tetragonal CuUPO [P4/nmm], Cu-site Mn, sublattice concentration 1/8 | GGA-PBEsol | density of states within about 0.4 eV of the Fermi level 1.280 states/eV per atom | spin polarisation near the Fermi level 68.14 % | net spin moment of the cell 16.67 μB | largest spin moment on one atom 1.488 μB